Simulation summary

r2SCAN meta-GGA gives Cs2Y2CaMgSe6 [Amm2] a lowest zone-centre optic mode frequency (negative when imaginary) of 23.16 cm⁻¹, an average ε∞ of 4.463 and a directionally averaged long-wavelength refractive index of 2.112.

DFT (PBEsol) gives KTe [Pbam] (-2.4% biaxial strain in the (001) plane, other dimensions held) (remark: doubtful) an average ε∞ of 9.132 and a directionally averaged long-wavelength refractive index of 3.022.

r²SCAN+rVV10 gives In₂Te₅(I) a computed Eg of 1.04 eV.

HSE06 hybrid DFT predicts that Ba2CuAu [P63/mmc] has a K0 of 18 GPa.